First-principles data

## hexagonal gadolinium oxide, (10-10) in-plane biaxial strain of +1.5%, no out-of-plane cell relaxation
HSE06+BSE results
remark: doubtful
exciton binding energy (lowest direct state): 0.777 eV

## BeO (P42/mnm), -2% uniaxial strain along [100]
HSE06+BSE results
exciton binding energy (lowest direct state): 0.692 eV
energy of the lowest optically active exciton: 8.574 eV
refractive index at 589 nm including excitonic effects: 1.753
lab value: unstrained BeO (hexagonal, P63mc): refractive index 1.719 (293 K); unstrained BeO (wurtzite, P63mc): exciton binding energy 175 meV, or 0.175 eV

## AgZnTaO4 (I-4)
HSE06+BSE results
exciton binding energy (lowest direct state): 0.901 eV
energy of the lowest optically active exciton: 3.236 eV
refractive index at 589 nm including excitonic effects: 1.920

## C6H4F8N2O6 (#2), (100) in-plane biaxial strain of +1.6%, no out-of-plane cell relaxation
G0W0+BSE results
exciton binding energy (lowest direct state): 5.400 eV
energy of the lowest optically active exciton: 7.132 eV
refractive index at 589 nm including excitonic effects: 1.450

## Hf2CN4 (#164), +2% (0001) biaxial strain
HSE06+BSE results
exciton binding energy (lowest direct state): 0.348 eV
refractive index at 589 nm including excitonic effects: 2.544

## C3H5N9 (#2)
HSE06+BSE results
exciton binding energy (lowest direct state): 1.600 eV
energy of the lowest optically active exciton: 3.638 eV
refractive index at 589 nm including excitonic effects: 1.775

## ZrAs2O6F2 (#164), +2.4% axial strain along [0001] at fixed cross-section
G0W0+BSE results
exciton binding energy (lowest direct state): 1.358 eV
energy of the lowest optically active exciton: 6.550 eV
refractive index at 589 nm including excitonic effects: 1.683

## sulfur trioxide (#14), +2% (001) biaxial strain
HSE06+BSE results
exciton binding energy (lowest direct state): 2.292 eV
energy of the lowest optically active exciton: 5.642 eV
lowest photon energy hν with α ≥ 10 μm⁻¹: 5.508 eV
reflectivity R(λ = 589 nm): 6.591 %
refractive index at 589 nm: 1.691

## C4H6O2 (Fdd2), at 4 GPa
HSE06+BSE results
exciton binding energy (lowest direct state): 2.127 eV
refractive index at 589 nm including excitonic effects: 1.700

## Li6PO5Br (F-43m)
HSE06+BSE results
exciton binding energy (lowest direct state): 1.036 eV
energy of the lowest optically active exciton: 6.007 eV
refractive index at 589 nm including excitonic effects: 1.764

## Ga2Ca3O6 (#139)
G0W0+BSE results
exciton binding energy (lowest direct state): 0.606 eV
reflectivity R(λ = 589 nm): 11.13 %
refractive index at 589 nm: 2.001

## strontium metaniobate (#162), -2.4% (0001) biaxial strain
HSE06+BSE results
exciton binding energy (lowest direct state): 0.953 eV
energy of the lowest optically active exciton: 4.517 eV
refractive index at 589 nm including excitonic effects: 2.187

## C7H3F2As (P21/m)
HSE06+BSE results
exciton binding energy (lowest direct state): 1.801 eV
energy of the lowest optically active exciton: 2.109 eV

## scheelite-type strontium tungstate
G0W0+BSE results
exciton binding energy (lowest direct state): 1.806 eV
energy of the lowest optically active exciton: 5.658 eV
refractive index at 589 nm including excitonic effects: 1.873
lab value: refractive index 1.8897 (scheelite, single crystal, at 632.8 nm, in the basal plane, minimum deviation prism)

## CuGaC4N4 (P-43m)
HSE06+BSE results
exciton binding energy (lowest direct state): 1.733 eV
energy of the lowest optically active exciton: 3.078 eV
refractive index at 589 nm including excitonic effects: 1.868

## aluminum oxybromide (#59)
HSE06+BSE results
exciton binding energy (lowest direct state): 0.929 eV
refractive index at 589 nm including excitonic effects: 2.011